DFT results

Cleavage through a sheet of V on Mo sites in the (100) plane of Mo (space group Im-3m) (2.52 V per nm² or 1 per 4 primitive cells of the plane, neutral cell, cut between atomic planes 1.58 Å apart) was studied in DFT (r2SCAN) (remark: r2SCAN probably overstates the clean faces' magnetism), where its largest atomic magnetic moment (rigidly separated, far apart) equals 2.01 μB.
Within DFT (r2SCAN), a suspended 0.47 nm diameter [100]-oriented nanowire of Al$_{3}$Ru$_{2}$ (space group I4/mmm) (4 atoms per unit cell, composition Al$_{2}$Ru$_{2}$) (remark: magnetic here, unlike the bulk, perhaps spuriously; functionals differ widely on its moments; another spin state competes) is found to have a largest atomic magnetic moment of 0.74 μB, a lowest atomic magnetic moment (negative if opposed to the largest) of -0.02 μB and a net sum of the atomic magnetic moments (per 4-atom cell) of 1.44 μB.
A freestanding (112) thin film (t = 0.68 nm) of NbAs (space group I4$_{1}$md) (thickness: 6 atomic layers, termination: asymmetric (Nb on top), adsorbate: H (ordered, top side only), coverage: 3.2 atoms/nm²) was studied in RPBE on rescaled r²SCAN geometries (remark: functionals differ widely on its moments), where its largest atomic magnetic moment equals 0.68 μB, its lowest atomic magnetic moment (negative if opposed to the largest) equals -0.02 μB and its net sum of the atomic magnetic moments (per 13-atom cell) equals 2.16 μB.
A freestanding (0001) thin film (t = 0.46 nm) of Ti (space group P6$_{3}$/mmc) (number of atomic layers N = 2) was studied in PBEsol on rescaled r²SCAN geometries, where its largest atomic magnetic moment equals 0.51 μB, its lowest atomic magnetic moment (negative if opposed to the largest) equals -0.51 μB and its net sum of the atomic magnetic moments (per 2-atom cell) equals 0.00 μB.
Within DFT (r2SCAN), a suspended 0.63 nm diameter [110]-oriented nanowire of Al$_{3}$Os$_{2}$ (space group I4/mmm) (10 atoms per unit cell, composition Al$_{6}$Os$_{4}$) (remark: magnetic here, unlike the bulk, perhaps spuriously; functionals differ widely on its moments; another spin state competes) is found to have a largest atomic magnetic moment of 0.10 μB, a lowest atomic magnetic moment (negative if opposed to the largest) of 0.00 μB and a net sum of the atomic magnetic moments (per 10-atom cell) of 0.40 μB.
Within RPBE on rescaled r²SCAN geometries, a suspended 0.46 nm diameter [110]-oriented nanowire of ScAl$_{2}$ (space group Fd$\bar{3}$m) (5 atoms per unit cell, composition Al$_{3}$Sc$_{2}$) is found to have a largest atomic magnetic moment of 0.22 μB, a lowest atomic magnetic moment (negative if opposed to the largest) of 0.00 μB and a net sum of the atomic magnetic moments (per 5-atom cell) of 0.44 μB.
Within DFT (r2SCAN), a suspended 1.18 nm diameter [110]-oriented nanowire of OsSi (space group Pm$\bar{3}$m) (36 atoms per unit cell, composition Os$_{18}$Si$_{18}$) (remark: magnetic here, unlike the bulk, perhaps spuriously; functionals differ widely on its moments; its moments gain little, and may vanish with more k-points) is found to have a largest atomic magnetic moment of 0.33 μB, a lowest atomic magnetic moment (negative if opposed to the largest) of -0.33 μB and a net sum of the atomic magnetic moments (per 36-atom cell) of 0.60 μB.
A suspended 0.44 nm diameter [001]-oriented nanowire of HfAl$_{3}$ (space group I4/mmm) (D022, Al$_{6}$Hf$_{2}$ per repeat unit, i.e. 8 atoms) was studied in RPBE on rescaled r²SCAN geometries (remark: partly reconstructed from the ideal cut), where its largest atomic magnetic moment equals 0.14 μB, its lowest atomic magnetic moment (negative if opposed to the largest) equals 0.00 μB and its net sum of the atomic magnetic moments (per 8-atom cell) equals 0.38 μB.
Within RPBE on rescaled r²SCAN geometries, a freestanding (112) thin film (t = 0.66 nm) of NbP (space group I4$_{1}$md) (thickness: 6 atomic layers, termination: asymmetric (Nb on top), adsorbate: N (ordered, top side only), coverage: 3.4 atoms/nm²) (remark: functionals differ widely on its moments) is found to have a largest atomic magnetic moment of 0.00 μB.